Simulation summary

Within r²SCAN0, zincblende ScN is found to have a calculated band gap E_g of 4.63 eV. Experimentally, ScN (Fm-3m) has a band gap of 0.9 eV.
Within PBEsol, the (010) face of monoclinic ThTlTe2Br (space group P2_1/m, #11) (8.9 Å slab) is found to have a calculated band gap E_g of 1.48 eV.
A (11-20) film of V2IrC (about 7 Å thick (on the ordered crystal's own axes), with Ru for the outermost Ir) was studied in vdW-DF3-opt2, where its calculated band gap E_g equals 0.00 eV.
A two-dimensional structure of rhombohedral MnNiSTe (space group R3m, #160) (thickness of 3 layers) was studied in LDA, where its calculated band gap E_g equals 0.00 eV.
The (110) face of cubic MgCe (space group Pm-3m, #221) (8.0 Å slab) was studied in r²SCAN (remark: doubtful: the cell isn't fully relaxed), where its calculated band gap E_g equals 0.00 eV. In the lab, bulk MgCe (CsCl type, Pm-3m) shows a band gap of 0 eV (a metal, no gap).
Within HSE06, rhombohedral Pt2Au3 (space group R-3m, #166) is found to have a calculated band gap E_g of 0.00 eV.
Within HSE06, tetragonal YbSb2O4Br (space group P4/mmm, #123) (remark: 4f levels left out) is found to have a calculated band gap E_g of 0.00 eV.
Within HSE06, the (100) face of orthorhombic LaBi2Sb2 (space group Cmcm, #63) (4.5 Å slab) is found to have a calculated band gap E_g of 0.00 eV.
hexagonal La2Pt8NiPd (space group P-6m2, #187) was studied in HSE06, where its calculated band gap E_g equals 0.00 eV.
The (110) face of tetragonal VN (space group I4_1md, #109) (4.7 Å slab) was studied in LDA (remark: doubtful: the gap is so narrow that the bands may be crossed or inverted), where its calculated band gap E_g equals 0.13 eV. Experimentally, bulk VN (NaCl type, Fm-3m) has a band gap of 0 eV (a metal, no gap).
orthorhombic Ti6Ru5Ir (space group Immm, #71) was studied in optB88-vdW, where its calculated band gap E_g equals 0.00 eV.
Within PBEsol+DMFT, MnNi2Cu (space group I4/mmm) is found to have a calculated band gap E_g of 0.00 eV.
Within PBEsol+DMFT, tetragonal TiAgAl2 (space group P4mm, #99) is found to have a calculated band gap E_g of 0.00 eV.
The (001) face of tetragonal CrRh2 (space group I4/mmm, #139) (11.0 Å slab) was studied in r²SCAN, where its calculated band gap E_g equals 0.00 eV.
The (100) face of monoclinic Hf2Te (space group C2/m, #12) (15.1 Å slab) was studied in HSE06, where its calculated band gap E_g equals 0.00 eV.
Within LDA, the (010) face of orthorhombic Mg3LaY2Ir3 (space group Amm2, #38) (18.8 Å slab) is found to have a calculated band gap E_g of 0.00 eV.
The (100) face of tetragonal NbNiSi2 (space group P4/nmm, #129) (7.1 Å slab) was studied in HISS, where its calculated band gap E_g equals 0.00 eV.
orthorhombic HfZrIn2N4 (space group Imma, #74) was studied in PBEsol, where its calculated band gap E_g equals 0.00 eV.
Within HSE12+SOC, the (10-10) face of hexagonal PbSe (space group P6_3/mmc, #194) (10.9 Å slab) is found to have a calculated band gap E_g of 0.55 eV. In the lab, bulk PbSe (phase not stated) shows a band gap of 0.27 eV (bulk).
Within HSE06, the (11-20) surface of Co3PdNi2 (space group P3m1) (3.8 Å film) is found to have a calculated band gap E_g of 0.00 eV.
The (010) face of monoclinic CuHgInTe3 (space group Cm, #8) (11.1 Å slab) was studied in HSE06, where its calculated band gap E_g equals 1.33 eV.
Within HSE06, MgCo2P2 (space group Fmmm) is found to have a calculated band gap E_g of 0.00 eV.
Within HSE06, BaSrGe (space group F-43m) is found to have a calculated band gap E_g of 0.58 eV.
A thin film exposing the (110) face of AuCu2Zn (film thickness ca. 9 Å, Miller indices {101} in the underlying tetragonal lattice, Hg substitution at the outermost Au positions) was studied in HSE06, where its calculated band gap E_g equals 0.00 eV.
monoclinic Hf3ZrSe6Te2 (space group Cm, #8) was studied in HISS+SOC, where its calculated band gap E_g equals 0.48 eV.
The (10-10) face of hexagonal TiCu2Al (space group P6_3/mmc, #194) (7.1 Å slab) was studied in HSE06, where its calculated band gap E_g equals 0.00 eV.
Within HSE06, the (001) face of orthorhombic Mg2YPd (space group Cmcm, #63) (8.2 Å slab) is found to have a calculated band gap E_g of 0.00 eV.
Within HSE06, a (10-10) film of Rb2LiCrI6 (about 14 Å thick (on the ordered crystal's own axes), with Cl for the outermost I) is found to have a calculated band gap E_g of 2.09 eV.
Within PBEsol, the (110) face of orthorhombic ordered Cd0.5Zn0.5S (space group Pmc2_1, #26) (10.2 Å slab) is found to have a calculated band gap E_g of 1.75 eV.
monoclinic MnAu8Cu2 (space group C2/m, #12) was studied in HISS, where its calculated band gap E_g equals 0.00 eV.
Within HSE06, the (100) face of tetragonal Ba2Y2Bi2S (space group I4/mmm, #139) (5.2 Å slab) is found to have a calculated band gap E_g of 0.00 eV.
Within HSE06, the (010) face of monoclinic NiCu5Al4 (space group Cm, #8) (6.1 Å slab) is found to have a calculated band gap E_g of 0.00 eV.